Crystal & Space group & Functional & Calculated band gap with SOC [eV] \\
\hline
Pb₅SnCl₁₂ & C2/m & r²SCAN+rVV10 & 2.09 \\
Hf₇SiO₁₆ & P1̄ & HSE06 & 6.13 \\
LiCmCu2P2 & P-3m1 & r²SCAN & 0.00 \\
Ta2ZnAl & Amm2 & r²SCAN & 0.00 \\
LiNiUS₃ & P2₁/m & r²SCAN & 0.00 \\
Ba₄LuPt₃O₁₂ & C2/m & r²SCAN & 0.00 \\
Eu3Sc2Sb3O14 & Cm & r²SCAN & 0.00 \\
NiAuZn₂ & I4/mmm & r²SCAN & 0.00 \\
TiTa5Ru6 & Immm & r²SCAN & 0.00 \\
RbCoOsP₂ & I4̄m2 & r²SCAN & 0.00 \\
ScMg2Au2 & Pmmn & r²SCAN & 0.00 \\
SrPtSn & P6̄2m & r²SCAN & 0.00 \\